We ran HISS on Ga on P's site in zinc-blende GaP in F-43m (net spin 3 μB at charge +1 and 2 μB at charge 0) (remark: the spin is unsure; such values missed their lab check) and found that its Franck–Condon energy EFC in final charge state +1, from the ground-state geometry of initial charge state 0 is 0.31 eV, its mean number of phonons emitted (Huang–Rhys factor) on relaxing in charge state +1 from the charge 0 geometry is 15, its ħΩ (charge +1, +1/0 configuration coordinate) is 20 meV, its Franck–Condon energy EFC in final charge state 0, from the ground-state geometry of initial charge state +1 is 0.36 eV, its mean number of phonons emitted (Huang–Rhys factor) on relaxing in charge state 0 from the charge +1 geometry is 14 and its ħΩ (charge 0, +1/0 configuration coordinate) is 24 meV.
When a defect pair of germanium substituting for yttrium and calcium substituting for yttrium (Ge_Y–Ca_Y) in C-type O₃Y₂ (charge +1, spin 1/2, on the Y site with 6 O at a mean 2.28 Å and the Y site with 6 O at a mean 2.28 Å, about C1 symmetry, nucleus: Y with 6 O at 2.20 to 2.46 Å, 2.23 Å from the atom with the most spin) is calculated with PBEsol on HSE06 geometries, the net spin within the atom's Voronoi cell is -0.012 electrons.
When a surface Hf atom (bonded to 6 O, and to Br of the adsorbate; 1.8 Å below the adsorbate-free surface's top heavy atom) beside the adsorbed product of the step O-HfBr3* + H2O → O-HfBr2(OH)* + HBr (earlier: HfBr4 binds at O-H and loses Br as HBr) on (-111)-oriented monoclinic HfO₂ after surface hydroxylation (2.3 × 10¹⁴ terminal and 2.3 × 10¹⁴ bridging OH groups/cm²) (coverage = 0.76/nm2) is calculated with HSE06 ΔSCF on r2SCAN+rVV10 geometries (remark: its lab check passed, but had no case like this; the product may have lower forms; less sure for a transition metal in a compound), the Hf 4f7/2 binding energy shift relative to the substrate peak is 0.14 eV.
When solid Fe(C5H4Br)2 (C5H4Br has SMILES Brc1ccc[cH-]1) (molecular crystal structure, sp. gr. P21, primitive cell containing 2 f.u.) is calculated with r2SCAN+rVV10//rev-vdW-DF2 (remark: the same calculation in rev-vdW-DF2 missed its lab check on differences between like compounds; melting and decomposition are ignored), the log10 VP (Pa, 25 °C) is -1.5, the log10 VP (Pa, 50 °C) is -0.1, the log10 VP (Pa, 100 °C) is 2.0, the log10 VP (Pa, 150 °C) is 3.6 and the T_sub(P_vap = 1 Torr) is 377 K.
We ran G0W0@ωB97X-D3(BJ)//ωB97X-D3(BJ) on gaseous MoCl2Br3 (name: tribromodichloromolybdenum) (remark: not checked against measurements) and found that its ionisation energy of occupied level 13, counted from the highest, degenerate levels grouped is 13.3 eV, its ionisation energy of occupied level 14, counted from the highest, degenerate levels grouped is 13.8 eV, its ionisation energy of occupied level 15, counted from the highest, degenerate levels grouped is 14.0 eV, its ionisation energy of occupied level 16, counted from the highest, degenerate levels grouped is 14.9 eV, its ionisation energy of occupied level 17, counted from the highest, degenerate levels grouped is 24.0 eV and its ionisation energy of occupied level 18, counted from the highest, degenerate levels grouped is 24.3 eV.
We ran rev-vdW-DF2 on adsorbed CHCNH on Pt(111) and found that its net Bader charge of the adsorbate is -0.04 e, its adsorption-induced work function shift Δφ for a surface area of 1.29 nm² per adsorbate is -0.13 eV and its highest harmonic wavenumber of the adsorbate is 3393 1/cm.
When an O atom (of a hydroxyl; neighbours Ga at 1.96 Å (which has 5 O), Ga at 1.97 Å (6 O), Ga at 2.33 Å (5 O); H at 0.966 Å; 0.97 Å from the defect) at interstitial H (charge -1; as a hydroxyl; nearest metals Ga at 2.5 Å, Ga at 2.6 Å, Ga at 2.9 Å, Ga at 3.2 Å and Ga at 3.2 Å) in Ga₂O₃ in the amorphous phase is calculated with r2SCAN (remark: such values missed their lab check; a learned potential made the glass; it may ionize in a larger cell; metals trap two of the electrons), the NQCC C_Q for ¹⁷O is -7.09 MHz and the ηQ is 0.67.
We ran r2SCAN+rVV10 on the etch step (*N)2(*NH)HfF + HF(g) + H2O(g) → (*N)2HfF2···*NH2 + H2O(g) (HF adding across the Hf-N back bond (to *NH), with H2O as the proton's relay; Hf in place of the reacting Si atom; the site also has a dative bond to *NH) on β-Si₃N₄(0001) with 6.0 × 10¹⁴ NH₂/cm² and 6.0 × 10¹⁴ NH/cm² (1.50 nm² slab model) (remark: not checked against measurements) and found that its combined adsorption energy E_ads of both molecules in the pre-reaction complex (negative if favourable) is -1.64 eV.